First-principles data

formula  space group  system  method  remark  result
W₃VS₄Se₄  P3m1  neutral vacant S site (Va_S) (site 2 of 4), 36-atom cell  rVV10  -  electronic DOS in a window of about ±0.4 eV centered on the Fermi energy 0.186 states/eV per atom; spin polarization near the Fermi level -6.56 %; cell spin magnetic moment 0.978 μ_B; largest atomic spin magnetic moment 0.280 μ_B
ScTiCu₄Al₂  P4/mmm  neutral Cu on the Al site (Cu_Al) (8-fold site), 32-atom cell  DFT-PBEsol  -  electronic DOS in a window of about ±0.4 eV centered on the Fermi energy 0.373 states/eV per atom
In3S4  I41/amd  -  r2SCAN+rVV10  -  electronic DOS in a window of about ±0.4 eV centered on the Fermi energy 0.319 states/eV per atom
Ti6Al2N  P-3m1  -  r2SCAN+rVV10  -  electronic DOS in a window of about ±0.4 eV centered on the Fermi energy 0.896 states/eV per atom
δ-WC  -  Si substitutional on C (Si_C), 12.5% Si  TM  -  electronic DOS in a window of about ±0.4 eV centered on the Fermi energy 0.195 states/eV per atom
Cs₃RbK₂Bi₂  P3m1  neutral F interstitial (Fᵢ), 32-atom cell  DFT-r2SCAN  doubtful  electronic DOS in a window of about ±0.4 eV centered on the Fermi energy 1.111 states/eV per atom
Pd₅Ag₂  C2/c  -  HISS  -  electronic DOS in a window of about ±0.4 eV centered on the Fermi energy 0.674 states/eV per atom
Zr2Ir2CoNiAl2  P-4m2  Ag substituting for Ni, 1 in 4  DFT-PBEsol  -  electronic DOS in a window of about ±0.4 eV centered on the Fermi energy 0.557 states/eV per atom; spin polarization near the Fermi level 11.95 %; largest atomic spin magnetic moment 1.105 μ_B
TiV₂Nb₂Cr₂  C2/m  -  DFT-PBEsol  -  electronic DOS in a window of about ±0.4 eV centered on the Fermi energy 1.155 states/eV per atom; maximum phonon frequency at Γ (simulation cell) 296.8 cm⁻¹; formation energy referenced to the C2/m phases of Ti₃Nb₂Cr₂ and V₃Nb₂Cr₂ -6.502 meV atom⁻¹
ZrNi₂Si₂  I4/mmm  Mn substitutional on Ni (Mn_Ni), 1 in 10  DFT-PBEsol  -  electronic DOS in a window of about ±0.4 eV centered on the Fermi energy 0.598 states/eV per atom
Co4RhNiAl6  Imm2  -  DFT-PBEsol  doubtful: the average over energy may be far from the value at the Fermi level itself, and can even change the other way  electronic DOS in a window of about ±0.4 eV centered on the Fermi energy 0.505 states/eV per atom
ordered CoSn₀.₅Ge₀.₅  P2₁/c  -  DFT-PBEsol  -  electronic DOS in a window of about ±0.4 eV centered on the Fermi energy 0.887 states/eV per atom